[ωB97M-V without VV10//ωB97X-D3(BJ)] gaseous InF(NH2), name: amidofluoroindium (remark: not checked against measurements): mean static electronic polarisability = 7.86 Å³
[ωB97M-V without VV10//ωB97X-D3(BJ)] gaseous WPhF5, name: pentafluoro(phenyl)tungsten (remark: not checked against measurements): mean static electronic polarisability = 18.0 Å³
[ωB97M-V without VV10//ωB97X-D3(BJ)] gaseous IrF6, name: iridium hexafluoride (remark: not checked against measurements): mean static electronic polarisability = 7.94 Å³
[ωB97M-V without VV10//ωB97X-D3(BJ)] gaseous FeCpCl(CO), name: carbonylchloro(cyclopentadienyl)iron (remark: not checked against measurements; a ground state's spin is unsure): mean static electronic polarisability = 16.2 Å³
[ωB97M-V without VV10//ωB97X-D3(BJ)] gaseous HfMe(OMe), name: methoxo(methyl)hafnium (remark: not checked against measurements): mean static electronic polarisability = 16.1 Å³